DFT results

With transition-state theory on rev-vdW-DF2//r2SCAN+rVV10, we obtain for the reaction LaCp3 → C15H14La* + H* (by C-H scission, on the surface's metal atoms; LaCp3 = tris(cyclopentadienyl)lanthanum) at a full inhibitor layer of butanethiol (bound by BuSH → C4H9S* + ½ H2; 5.6 per nm²), less one molecule per cell, on clean TiN (100) facet (1.78 nm² supercell, gas pressure 10 Pa) (remark: not checked against measurements; from a constrained structure, not a true saddle; the final products' energy is unknown; the inhibitors move aside, over an unknown barrier; the reference layer relaxed to a lower form; with estimated vibrations) a log10 of the net rate per site in s⁻¹, ignoring competing reactions (150 °C) of -34.2, a log10 of the net rate per site in s⁻¹, ignoring competing reactions (250 °C) of -27.8 and a log10 of the net rate per site in s⁻¹, ignoring competing reactions (350 °C) of -23.5.
With transition-state theory on optB88-vdW//r2SCAN+rVV10, we obtain for the reaction MoOCl4 → MoOCl3* + Cl* at a full inhibitor layer of aniline (bound by aniline → C6H6N* + ½ H2; 2.7 per nm²), less one molecule per cell, on clean tungsten (110) surface (1.48 nm² supercell, gas pressure 10 Pa) (remark: not checked against measurements; from a constrained structure, not a true saddle; the product can fall back, so it assumes a further step that takes 1 s; with estimated vibrations) a log10 of the net rate per site in s⁻¹, ignoring competing reactions (250 °C) of -1.1, a log10 of the net rate per site in s⁻¹, ignoring competing reactions (400 °C) of -0.9 and a log10 of the net rate per site in s⁻¹, ignoring competing reactions (550 °C) of -0.7.